Calculated properties

1. ordered Si$_{0.5}$Ge$_{0.25}$Sn$_{0.25}$ in Pmm2, +2% (001) biaxial strain: PBE0 (remark: doubtful: the step to a band edge, which was taken from another method's bands, may not hold here) computed energy band gap 1.32 eV
2. Mg3Zn2O5 in R-3m, +2.25% shear strain between [1-100] and [11-20]: AM05 computed energy band gap 2.37 eV
3. Y$_{2}$CdSe$_{4}$ in Fd$\bar{3}$m, at a pressure of 1.5 GPa: LDA computed energy band gap 0.36 eV
4. Cd$_{2}$MgS$_{3}$ in P3m1, under biaxial strain of +3.6% in the (0001) plane, other dimensions fixed: HSE06@PBE computed energy band gap 2.35 eV